In4Ga2AsSb5 (space group P3m1), neutral Sb-on-In antisite (site 1 of 4), 36-atom cell, from the pure elements | PET-OMat-S (machine-learned potential) | energy of formation: 1.21 eV
MgZn3S4 (space group P3m1), neutral Zn vacancy (site 5 of 6), 48-atom cell, from the pure elements | DFT-PBEsol | energy of formation: 4.31 eV
trigonal Hf3S5Se5Sn2 (space group P3m1), neutral sulfur-on-tin antisite defect (site 2 of 2), supercell size: 45 atoms, reference: pure elements | r2SCAN+rVV10 | energy of formation: 2.70 eV
tetragonal Al8CoLa2 (space group P4/mmm), neutral aluminum vacancy defect (site 3 of 3), supercell size: 33 atoms, reference: pure elements | r2SCAN+rVV10+SOC (remark: doubtful: it includes the strain energy of another functional's geometry) | energy of formation: 1.75 eV
trigonal Co3GaMn2 (space group P-3m1), neutral manganese-on-cobalt antisite defect (next to 3 Ga and 5 Mn), supercell size: 36 atoms, reference: pure elements | PET-OMat-S (machine-learned potential) | energy of formation: 0.38 eV
CuInTe2 (space group R3m), neutral In-on-Cu antisite, 28-atom cell, from the pure elements | rev-vdW-DF2 (remark: doubtful: it includes the strain energy of another functional's geometry) | energy of formation: 0.90 eV
trigonal SSe2TeW2 (space group P3m1), neutral selenium vacancy defect (site 1 of 2), supercell size: 24 atoms, reference: pure elements | HSE06+D3(BJ) (remark: doubtful: it includes the strain energy of another functional's geometry) | energy of formation: 3.86 eV
HfZrV4 (space group F-43m), neutral Zr-on-V antisite, 24-atom cell, from the pure elements | DFT-PBEsol | energy of formation: 0.61 eV